First-principles data

In the lab, SnO2 (P42/mnm) shows a density of 7 g/cm³ (288 to 298 K).
Task: estimate the HSE06 result for SnO2 in P6322.
Answer: mass per unit volume 3.376 g/cm3, average nearest-neighbor distance 1.919 angstrom, unit cell dimension a 5.782 angstrom, unit-cell parameter c 10.24 angstrom and mean Sn–neighbor distance (4 nearest neighbors) 1.924 angstrom

Task: estimate the r2SCAN+rVV10 result for Sr2NiI6 in C2/m.
Answer: mass per unit volume 5.186 g/cm3, average nearest-neighbor distance 2.963 angstrom, unit cell dimension a 13.83 angstrom, lattice parameter b 4.437 angstrom, unit-cell parameter c 10.40 angstrom and interaxial angle β in the conventional cell 92.73 °

Q: What does PBEsol give for Mn3Ni2 in Immm?
A: The mass per unit volume is 8.988 g/cm3, the average nearest-neighbor distance is 2.245 angstrom, the unit cell dimension a is 2.412 angstrom, the lattice parameter b is 3.919 angstrom, the unit-cell parameter c is 11.03 angstrom and the average of the 14 shortest interatomic distances from the Mn site is 2.574 angstrom.

Q: What does r2SCAN give for Sr2Cu2TiSe5 in C2/m?
A: The mass per unit volume is 5.407 g/cm3, the average nearest-neighbor distance is 2.547 angstrom, the unit cell dimension a is 13.42 angstrom, the lattice parameter b is 3.987 angstrom, the unit-cell parameter c is 9.525 angstrom and the interaxial angle β in the conventional cell is 116.1 °.